We ran HSE06 on magnesium osmium hydride (Mg3OsH6) in Cmc21, #36 and found that its calculated least direct gap is 2.92 eV. When bismuth bromide (BiBr) in C2/m, #12 is calculated with HSE06, the calculated least direct gap is 0.83 eV. We ran r²SCANh on CuPbO2Br in Cmcm, #63 and found that its calculated least direct gap is 1.62 eV and its density is 6.67 g/cm³. When Li13Sb3Te2 in C2/m, #12 is calculated with HSE06, the calculated least direct gap is 1.97 eV. We ran HSE06 on MnO3Cl in Cmc21, #36 and found that its calculated least direct gap is 2.97 eV. When AlMg4SbTe4 in R3m, #160 is calculated with HSE06, the calculated least direct gap is 2.10 eV. We ran r²SCAN+rVV10 on K3AgAu2Bi2 in C2/m and found that its calculated least direct gap is 0.88 eV. When ordered CsMg0.5Hg0.5F3 in P-3m1, #164 is calculated with HSE06, the calculated least direct gap is 5.22 eV.